First-principles data

Ga2AsSb (space group P3m1), at 2 GPa / r²SCAN0 / calculated smallest direct gap 1.052 eV; vs measured: GaAs0.5Sb0.5 (alloy, F-43m) at ambient pressure: band gap 0.81 eV
Al1 Cd1 N3 Si1 (space group P21, #4) / HSEsol / calculated smallest direct gap 4.246 eV / hole mass (harmonic mean over directions) 1.312 m_e / shear modulus (Hill average) 111.8 GPa / Young's modulus (Hill average) 285.0 GPa / Poisson's ratio (Hill average) 0.274 / longitudinal speed of sound in a polycrystal 8.298 km/s